DFT results

## tetragonal Pt2La2Sr in No. 127
GGA-PBE results
ρ: 8.96 g/cm^3
cohesive energy Ec: 5.10 eV atom⁻¹
DOS at the Fermi level: 0.85 per eV per atom

## orthorhombic FeRbCl3 in No. 38
r2SCAN+rVV10 results
ρ: 3.38 g/cm^3
cohesive energy Ec: 3.60 eV atom⁻¹

## tetragonal Rh6Pa2B in No. 123
r²SCAN results
ρ: 13.07 g/cm^3
formation energy with respect to competing phases: 31 meV atom⁻¹
cohesive energy Ec: 6.68 eV atom⁻¹
DOS at the Fermi level: 0.52 per eV per atom

## orthorhombic Ga2O3 in No. 62
r2SCAN+U results
ρ: 6.51 g/cm^3
lab value: Ga2O3 (hexagonal): density 6440 kg/m³

## tetragonal Ca2Ge2Si in No. 141
r²SCAN results
ρ: 3.72 g/cm^3
formation energy with respect to competing phases: 65 meV atom⁻¹
cohesive energy Ec: 3.86 eV atom⁻¹
DOS at the Fermi level: 0.33 per eV per atom

## chalcopyrite AlCuS2 in No. 122
r2SCAN+rVV10 results
ρ: 3.53 g/cm^3
formation energy with respect to competing phases: -53 meV atom⁻¹
cohesive energy Ec: 4.48 eV atom⁻¹
lab value: density 3.45 g/cm³

## H4P3O2Br7 in P1
r2SCAN+rVV10 results
ρ: 3.02 g/cm^3
formation energy with respect to competing phases: 100 meV atom⁻¹
cohesive energy Ec: 2.82 eV atom⁻¹

## monoclinic VFeSiO4 in No. 15
r2SCAN+U results
ρ: 4.72 g/cm^3
formation energy with respect to competing phases: 56 meV atom⁻¹

## hexagonal PbGa5Ba5 in No. 187
r²SCAN results
ρ: 5.98 g/cm^3
formation energy with respect to competing phases: 9 meV atom⁻¹
cohesive energy Ec: 3.07 eV atom⁻¹
DOS at the Fermi level: 0.35 per eV per atom

## monoclinic Mn3Ni2F10 in No. 12
r2SCAN+U results
ρ: 4.40 g/cm^3
formation energy with respect to competing phases: 28 meV atom⁻¹

## monoclinic FeCa2O4 in No. 14
r2SCAN+U results
ρ: 3.97 g/cm^3
formation energy with respect to competing phases: -2 meV atom⁻¹

## Mn2Fe8C in Pmma
r²SCAN results
ρ: 7.42 g/cm^3
cohesive energy Ec: 4.63 eV atom⁻¹
DOS at the Fermi level: 0.693 per eV per atom

## Hf2Rh3Sn3 in P63/mcm
r²SCAN results
ρ: 10.98 g/cm^3
formation energy with respect to competing phases: 144 meV atom⁻¹
cohesive energy Ec: 5.45 eV atom⁻¹
DOS at the Fermi level: 0.55 per eV per atom

## tetragonal MoTi2Te2 in No. 139
r2SCAN+rVV10 results
ρ: 7.00 g/cm^3
formation energy with respect to competing phases: 102 meV atom⁻¹
cohesive energy Ec: 4.74 eV atom⁻¹
DOS at the Fermi level: 0.53 per eV per atom

## NaMnF4 in P21/c
r2SCAN+rVV10 results
ρ: 3.39 g/cm^3
formation energy with respect to competing phases: -25 meV atom⁻¹
cohesive energy Ec: 4.34 eV atom⁻¹

## LaAgSe2 in Amm2
HSEsol results
ρ: 6.64 g/cm^3

## triclinic MoTiMn2O6 in No. 1
r2SCAN+U results
ρ: 5.14 g/cm^3
formation energy with respect to competing phases: 25 meV atom⁻¹

## monoclinic Mn7K4As6 in No. 5
r²SCAN results
ρ: 4.10 g/cm^3
formation energy with respect to competing phases: 65 meV atom⁻¹
cohesive energy Ec: 3.11 eV atom⁻¹

## CuFe7O12 in C2
r2SCAN+U results
ρ: 4.96 g/cm^3
formation energy with respect to competing phases: 53 meV atom⁻¹

## tetragonal Au4Ba3Se4F2 in No. 121
r2SCAN+rVV10 results
ρ: 8.14 g/cm^3
cohesive energy Ec: 4.40 eV atom⁻¹

## Ra2LaOsO6 in Pc
r²SCAN results
ρ: 8.59 g/cm^3
formation energy with respect to competing phases: 181 meV atom⁻¹
cohesive energy Ec: 5.65 eV atom⁻¹

## Rb3Cd2F7 in I4/mmm
r²SCAN results
ρ: 4.62 g/cm^3
formation energy with respect to competing phases: -1 meV atom⁻¹
cohesive energy Ec: 3.62 eV atom⁻¹

## cubic NpCeO4 in No. 227
r2SCAN+U results
ρ: 9.14 g/cm^3
formation energy with respect to competing phases: 1 meV atom⁻¹

## orthorhombic NiTaP2 in No. 62
GGA-PBE results
ρ: 9.05 g/cm^3
formation energy with respect to competing phases: -3 meV atom⁻¹
cohesive energy Ec: 5.68 eV atom⁻¹
DOS at the Fermi level: 0.29 per eV per atom